We ran harmonic transition-state theory on rev-vdW-DF2 on (CH$_{3}$)$_{3}$CNH$_{2}$* → CH$_{3}$C(CH$_{2}$)(CH$_{3}$)NH$_{2}$* + H* on Rh(111) with 2.5 Me-amd per nm² (1.57 nm² cell, Me-amd: N,N'-dimethylacetamidinate) (remark: this method missed its lab check on clean surfaces' barriers; may be too fast, as any rise to the separated fragments isn't counted) and found that its log10 of the forward rate constant in s⁻¹ (200 °C) is 6.3, its log10 of the forward rate constant in s⁻¹ (300 °C) is 7.4 and its log10 of the forward rate constant in s⁻¹ (400 °C) is 8.2.

We ran harmonic transition-state theory on r2SCAN+rVV10//rev-vdW-DF2 on the surface reaction Ir(cyclo[CCHCHCHCH])(C$_{2}$H$_{4}$)$_{2}$_ads → Ir(C$_{2}$H$_{4}$)$_{2}$_ads + cyclo[CCHCHCHCH]_ads on Ir(100) (remark: the same calculation in rev-vdW-DF2 missed its lab check on barriers; an adsorbate's ring lies on the surface, and has nearly left its metal) and found that its log10 of the forward rate constant in s⁻¹ (200 °C) is 7.9, its log10 of the forward rate constant in s⁻¹ (300 °C) is 8.8 and its log10 of the forward rate constant in s⁻¹ (400 °C) is 9.4.

We ran harmonic transition-state theory on optB88-vdW//rev-vdW-DF2 on the dissociation of SiH$_{3}$N(CH$_{3}$)$_{2}$* into SiH$_{2}$N(CH$_{3}$)$_{2}$* and H* on the Si-terminated (112) surface of tetragonal WSi$_{2}$ precovered with 14.5 Si/nm² (1.24 nm² cell) (remark: the same calculation in rev-vdW-DF2 missed its lab check on clean surfaces' barriers; the search may have missed a lower arrangement of the layer; may be too fast, as any rise to the separated fragments isn't counted) and found that its log10 of the forward rate constant in s⁻¹ (200 °C) is 5.0, its log10 of the forward rate constant in s⁻¹ (300 °C) is 6.3, its log10 of the forward rate constant in s⁻¹ (400 °C) is 7.2 and its log10 of the reaction probability per collision from the gas (300 °C) is -1.9.

We ran harmonic transition-state theory on r2SCAN+rVV10//rev-vdW-DF2 on the loss of one Cl atom from adsorbed SiCl₂CH₂CHCH₂ to the Co/Si-terminated CoSi₂(110) surface, leaving SiClCH₂CHCH₂* and Cl* (remark: the same calculation in rev-vdW-DF2 missed its lab check on barriers) and found that its log10 of the forward rate constant in s⁻¹ (200 °C) is 11.4, its log10 of the forward rate constant in s⁻¹ (300 °C) is 11.6 and its log10 of the forward rate constant in s⁻¹ (400 °C) is 11.8.

When the step Si$_{3}$H$_{8}$* → SiH$_{3}$SiH$_{2}$SiH$_{2}$* + H* on EtCp-precovered CoSi(100) (Co/Si termination, 1.9 EtCp nm⁻²) (1.56 nm² cell) is calculated with harmonic transition-state theory on rev-vdW-DF2 (remark: this method missed its lab check on clean surfaces' barriers; it may split as it lands; the barrier may be too low, as DFT didn't follow the whole path), the log10 of the forward rate constant in s⁻¹ (200 °C) is 9.0, the log10 of the forward rate constant in s⁻¹ (300 °C) is 9.8 and the log10 of the forward rate constant in s⁻¹ (400 °C) is 10.4.

We ran harmonic transition-state theory on rev-vdW-DF2 on the CH$_{3}$CH$_{2}$I* → CH$_{2}$CH$_{2}$I* + H* step on the (0001) facet of Ru precovered with 1.3 DMPD per nm² (1.59 nm² cell, dmpd: 2,4-dimethylpentadienyl) (remark: this method missed its lab check on clean surfaces' barriers; the saddle is mainly another motion than the bond's breaking; may be too fast, as any rise to the separated fragments isn't counted; a reactant or product has no intact minimum; further bonds break past the saddle) and found that its log10 of the forward rate constant in s⁻¹ (200 °C) is 11.6, its log10 of the forward rate constant in s⁻¹ (300 °C) is 11.9 and its log10 of the forward rate constant in s⁻¹ (400 °C) is 12.0.

We ran harmonic transition-state theory on r2SCAN+rVV10//rev-vdW-DF2 on the reaction [CH3][N]1[SiH]2[N]([CH3])[C]12[CH3]* → cyclo[C(CH3)(NCH3)N(CH3)SiH]* on Ni/Si-terminated NiSi(010) (axes b < a < c) (remark: the same calculation in rev-vdW-DF2 missed its lab check on barriers; a pose with a barely broken bond is lower; it probably has a faster way to split; further bonds break past the saddle) and found that its log10 of the forward rate constant in s⁻¹ (200 °C) is 8.9, its log10 of the forward rate constant in s⁻¹ (300 °C) is 9.7 and its log10 of the forward rate constant in s⁻¹ (400 °C) is 10.3.

When the elementary step AlH(CH$_{3}$)$_{2}$Cl* → AlH(CH$_{3}$)$_{2}$* + Cl* at the Al/Ru-terminated (110) surface of RuAl is calculated with harmonic transition-state theory on RPBE//rev-vdW-DF2 (remark: the saddle is mainly another motion than the bond's breaking; further bonds break past the saddle), the log10 of the forward rate constant in s⁻¹ (200 °C) is 13.0, the log10 of the forward rate constant in s⁻¹ (300 °C) is 13.1, the log10 of the forward rate constant in s⁻¹ (400 °C) is 13.1 and the log10 of the backward rate constant in s⁻¹ (300 °C, per site at unit coverages) is 7.8.

When the decomposition of surface-bound Ni(CO)$_{2}$ to surface-bound Ni(CO) and CO on aluminum-terminated Ni$_{2}$Al$_{3}$(10$\bar{1}$1) is calculated with harmonic transition-state theory on r2SCAN+rVV10//rev-vdW-DF2 (remark: the same calculation in rev-vdW-DF2 missed its lab check on barriers), the log10 of the forward rate constant in s⁻¹ (200 °C) is 1.4, the log10 of the forward rate constant in s⁻¹ (300 °C) is 3.4, the log10 of the forward rate constant in s⁻¹ (400 °C) is 4.8 and the log10 of the backward rate constant in s⁻¹ (300 °C, per site at unit coverages) is 6.9.

When the elementary step AlI$_{2}$* + NiCl$_{2}$* → AlClI$_{2}$* + NiCl* on Al-terminated NiAl(100) is calculated with harmonic transition-state theory on rev-vdW-DF2 (remark: this method missed its lab check on barriers; an adsorbate has partly split), the log10 of the forward rate constant in s⁻¹ (200 °C, per site at unit coverages) is 8.1, the log10 of the forward rate constant in s⁻¹ (300 °C, per site at unit coverages) is 8.9 and the log10 of the forward rate constant in s⁻¹ (400 °C, per site at unit coverages) is 9.4.

We ran harmonic transition-state theory on rev-vdW-DF2 on the surface reaction cyclo[CCCCCHCH]* → CCCHCHCC* over the Si/Ti-terminated (0001) plane of Ti$_{5}$Si$_{3}$ (remark: this method missed its lab check on barriers; the program warned about an electronic state) and found that its log10 of the forward rate constant in s⁻¹ (200 °C) is 2.3, its log10 of the forward rate constant in s⁻¹ (300 °C) is 4.4, its log10 of the forward rate constant in s⁻¹ (400 °C) is 5.8 and its log10 of the backward rate constant in s⁻¹ (300 °C) is -0.9.

We ran harmonic transition-state theory on RPBE//rev-vdW-DF2 on the decomposition of Rh(CH$_{2}$CHCH$_{2}$)(CO)$_{2}$* to Rh(CO)$_{2}$* + CH$_{2}$CHCH$_{2}$* on CH$_{2}$CHCH$_{2}$-covered Al/Rh-terminated RhAl(110) at 2.0 CH$_{2}$CHCH$_{2}$/nm² (1.01 nm² cell) (remark: the saddle has no imaginary mode on a rigid slab; the saddle is mainly another motion than the bond's breaking; may be too fast, as any rise to the separated fragments isn't counted) and found that its log10 of the forward rate constant in s⁻¹ (200 °C) is 3.9, its log10 of the forward rate constant in s⁻¹ (300 °C) is 5.6, its log10 of the forward rate constant in s⁻¹ (400 °C) is 6.7 and its log10 of the reaction probability per collision from the gas (300 °C, if the layer doesn't block it) is -8.4.

When the reaction SiH3* → SiH2* + H* on Si-terminated IrSi(011) (axes b < a < c) precovered with 15.3 Si per nm² (1.57 nm² cell) is calculated with harmonic transition-state theory on optB88-vdW//rev-vdW-DF2 (remark: the same calculation in rev-vdW-DF2 missed its lab check on clean surfaces' barriers; the layer is metastable), the log10 of the forward rate constant in s⁻¹ (200 °C) is 4.1, the log10 of the forward rate constant in s⁻¹ (300 °C) is 5.6 and the log10 of the forward rate constant in s⁻¹ (400 °C) is 6.6.

We ran harmonic transition-state theory on r2SCAN+rVV10//rev-vdW-DF2 on *MoO$_{2}$Br$_{2}$ → *MoOBr$_{2}$ + *O on Mo(321) predosed with bromine to 6.3 atoms nm⁻² (1.11 nm² cell) (remark: the same calculation in rev-vdW-DF2 missed its lab check on clean surfaces' barriers; the layer rearranges into a higher form than its reference, and a lower one may exist; may be too fast, as any rise to the separated fragments isn't counted) and found that its log10 of the forward rate constant in s⁻¹ (200 °C) is 6.2, its log10 of the forward rate constant in s⁻¹ (300 °C) is 7.2, its log10 of the forward rate constant in s⁻¹ (400 °C) is 8.0 and its log10 of the reaction probability per collision from the gas (300 °C, if the layer doesn't block it) is 0.0.

When the reaction of adsorbed Ta(NH$_{2}$)I$_{4}$ with adsorbed H to form adsorbed Ta(NH$_{2}$)I$_{3}$ and HI on the N-terminated (10$\bar{1}$1) surface of ε-TaN is calculated with harmonic transition-state theory on optB88-vdW//rev-vdW-DF2 (remark: the same calculation in rev-vdW-DF2 missed its lab check on barriers; the barrier may be far too high, as the path may not begin at the reactant's lowest pose; no saddle, and the path may rise further), the log10 of the forward rate constant in s⁻¹ (200 °C, per site at unit coverages) is -11.1, the log10 of the forward rate constant in s⁻¹ (300 °C, per site at unit coverages) is -6.9, the log10 of the forward rate constant in s⁻¹ (400 °C, per site at unit coverages) is -4.0 and the log10 of the backward rate constant in s⁻¹ (300 °C, per site at unit coverages) is 3.3.

We ran harmonic transition-state theory on rev-vdW-DF2 on Ta(CH$_{3}$)$_{3}$Cl$_{2}$(ads) → Ta(CH$_{2}$)(CH$_{3}$)$_{2}$Cl$_{2}$(ads) + H(ads) on TaSi$_{2}$(10$\bar{1}$2) (Si termination, Ta precoverage 17.7 nm⁻²) (1.53 nm² cell) (remark: this method missed its lab check on clean surfaces' barriers; the surface itself rearranges; it may split as it lands; the layer has a lower arrangement that the search missed; may be too fast, as any rise to the separated fragments isn't counted) and found that its log10 of the forward rate constant in s⁻¹ (200 °C) is 9.2, its log10 of the forward rate constant in s⁻¹ (300 °C) is 10.1 and its log10 of the forward rate constant in s⁻¹ (400 °C) is 10.8.

When SiH$_{4}$* dissociation to SiH$_{3}$* + H* on the (112) face of Si-terminated tetragonal MoSi$_{2}$ carrying 4.0 PF$_{3}$ per nm² (1.24 nm² cell) is calculated with harmonic transition-state theory on optB88-vdW//rev-vdW-DF2 (remark: the same calculation in rev-vdW-DF2 missed its lab check on clean surfaces' barriers; the surface itself rearranges; the layer rearranges into a lower form than its reference; an adsorbed state may be short-lived; the layer has a lower arrangement that the search missed; counts from the reactant's rearranged layer; the top may be too high, as its layer is in a higher form than the reactant's; the search may have missed a lower arrangement of the layer), the log10 of the forward rate constant in s⁻¹ (200 °C) is 1.8, the log10 of the forward rate constant in s⁻¹ (300 °C) is 3.6 and the log10 of the forward rate constant in s⁻¹ (400 °C) is 4.8.

We ran harmonic transition-state theory on r2SCAN+rVV10//rev-vdW-DF2 on the formation of Al(CH$_{3}$)$_{2}$* and Cl* from Al(CH$_{3}$)$_{2}$Cl* on the Al/Ir-terminated IrAl(110) slab with F preadsorbed at an areal density of 9.8 nm⁻² (1.02 nm² cell) (remark: the same calculation in rev-vdW-DF2 missed its lab check on clean surfaces' barriers; the surface itself rearranges; the layer rearranges into a higher form than its reference, and a lower one may exist; an adsorbed state may be short-lived; it may split as it lands; the layer has a lower arrangement that the search missed; the saddle has no imaginary mode on a rigid slab; the search may have missed a lower arrangement of the layer; may include a further rebuilding of the surface; may be too fast, as any rise to the separated fragments isn't counted) and found that its log10 of the forward rate constant in s⁻¹ (200 °C) is 11.6, its log10 of the forward rate constant in s⁻¹ (300 °C) is 11.7 and its log10 of the forward rate constant in s⁻¹ (400 °C) is 11.7.

We ran harmonic transition-state theory on optB88-vdW//rev-vdW-DF2 on the reaction [CH3][N]1[SiH]2[N]([CH3])[C]12[CH3]* → cyclo[C(CH3)N(CH3)SiHN(CH3)]* on Ni(111) (remark: the same calculation in rev-vdW-DF2 missed its lab check on barriers; it probably has a faster way to split; further bonds break past the saddle) and found that its log10 of the forward rate constant in s⁻¹ (200 °C) is 4.1, its log10 of the forward rate constant in s⁻¹ (300 °C) is 5.3, its log10 of the forward rate constant in s⁻¹ (400 °C) is 6.2 and its log10 of the reaction probability per collision from the gas (300 °C) is 0.0.

We ran harmonic transition-state theory on r2SCAN+rVV10//rev-vdW-DF2 on the dissociation of adsorbed Si$_{2}$Cl$_{6}$ into adsorbed SiCl$_{2}$SiCl$_{3}$ and Cl on Si/Ti-terminated C54 TiSi$_{2}$(131) (a < b < c setting) (remark: the same calculation in rev-vdW-DF2 missed its lab check on barriers; the saddle is mainly another motion than the bond's breaking) and found that its log10 of the forward rate constant in s⁻¹ (200 °C) is 10.5, its log10 of the forward rate constant in s⁻¹ (300 °C) is 10.8, its log10 of the forward rate constant in s⁻¹ (400 °C) is 11.0, its log10 of the backward rate constant in s⁻¹ (300 °C, per site at unit coverages) is -12.1 and its log10 of the reaction probability per collision from the gas (300 °C) is 0.0.

We ran harmonic transition-state theory on optB88-vdW//rev-vdW-DF2 on CHCHCH* → CHCHC* + H* on Al/Cu-terminated θ-CuAl$_{2}$(101) (remark: the same calculation in rev-vdW-DF2 missed its lab check on barriers; the surface itself rearranges) and found that its log10 of the forward rate constant in s⁻¹ (200 °C) is 0.7, its log10 of the forward rate constant in s⁻¹ (300 °C) is 2.9, its log10 of the forward rate constant in s⁻¹ (400 °C) is 4.4 and its log10 of the backward rate constant in s⁻¹ (300 °C, per site at unit coverages) is 3.8.

When Al(CH$_{3}$CH(CH$_{2}$)CH$_{3}$)F* → Al(CH$_{3}$CH(CH$_{2}$)CH$_{3}$)* + F* on the Al-terminated D0_23-ZrAl$_{3}$(110) surface is calculated with harmonic transition-state theory on optB88-vdW//rev-vdW-DF2 (remark: the same calculation in rev-vdW-DF2 missed its lab check on barriers), the log10 of the forward rate constant in s⁻¹ (200 °C) is 8.8, the log10 of the forward rate constant in s⁻¹ (300 °C) is 9.5, the log10 of the forward rate constant in s⁻¹ (400 °C) is 10.1 and the log10 of the backward rate constant in s⁻¹ (300 °C, per site at unit coverages) is 11.4.

When the reaction HCl* → Cl* + H* on Si-terminated NbSi$_{2}$(10$\bar{1}$2) precovered with 3.9 SiCl per nm² (1.53 nm² cell) is calculated with harmonic transition-state theory on RPBE//rev-vdW-DF2, the log10 of the forward rate constant in s⁻¹ (200 °C) is 8.0, the log10 of the forward rate constant in s⁻¹ (300 °C) is 8.6, the log10 of the forward rate constant in s⁻¹ (400 °C) is 9.0, the log10 of the backward rate constant in s⁻¹ (300 °C, per site at unit coverages) is 4.9 and the log10 of the reaction probability per collision from the gas (300 °C, if the layer doesn't block it) is -6.3.

We ran harmonic transition-state theory on optB88-vdW//rev-vdW-DF2 on the reaction SiH3N(CH3)2* → SiH2N(CH3)2* + H* on Si-terminated PtSi(011) (axes b < a < c) precovered with 3.8 PF3 per nm² (1.58 nm² cell) (remark: the same calculation in rev-vdW-DF2 missed its lab check on clean surfaces' barriers; the layer rearranges into a lower form than its reference; counts from the reactant's rearranged layer; may be too fast, as any rise to the separated fragments isn't counted) and found that its log10 of the forward rate constant in s⁻¹ (200 °C) is 2.6, its log10 of the forward rate constant in s⁻¹ (300 °C) is 4.3 and its log10 of the forward rate constant in s⁻¹ (400 °C) is 5.5.

We ran harmonic transition-state theory on optB88-vdW//rev-vdW-DF2 on acac elimination, SiI$_{2}$OC(CH$_{3}$)(CHC(CH$_{3}$)(O))* → acac* + SiI$_{2}$*, on Sc/Si-terminated ScSi(010) (c < a < b axis convention) (acac: acetylacetonate) (remark: the same calculation in rev-vdW-DF2 missed its lab check on barriers; only an estimate, as no saddle converged; a reactant or product has no intact minimum; further bonds break past the saddle) and found that its log10 of the forward rate constant in s⁻¹ (200 °C) is 9.5, its log10 of the forward rate constant in s⁻¹ (300 °C) is 10.0 and its log10 of the forward rate constant in s⁻¹ (400 °C) is 10.4.

When the reaction Pt(cyclo[C(CH2)CHCHCHCH])* → Pt* + cyclo[C(CH2)CHCHCHCH]* on Pt(111) is calculated with harmonic transition-state theory on optB88-vdW//rev-vdW-DF2 (remark: the same calculation in rev-vdW-DF2 missed its lab check on barriers; an adsorbate's ring lies on the surface, and has nearly left its metal), the log10 of the forward rate constant in s⁻¹ (200 °C) is 8.1, the log10 of the forward rate constant in s⁻¹ (300 °C) is 8.9 and the log10 of the forward rate constant in s⁻¹ (400 °C) is 9.4.

We ran harmonic transition-state theory on r2SCAN+rVV10//rev-vdW-DF2 on the reaction Si3H8* + F* → SiH3SiH2SiH2* + HF* on Si-terminated HfSi(210) (axes b < c < a) (remark: the same calculation in rev-vdW-DF2 missed its lab check on barriers; an adsorbate has partly split; the barrier may be too low, as DFT didn't follow the whole path) and found that its log10 of the forward rate constant in s⁻¹ (200 °C, per site at unit coverages) is -6.9, its log10 of the forward rate constant in s⁻¹ (300 °C, per site at unit coverages) is -3.4, its log10 of the forward rate constant in s⁻¹ (400 °C, per site at unit coverages) is -0.9 and its log10 of the backward rate constant in s⁻¹ (300 °C, per site at unit coverages) is 6.6.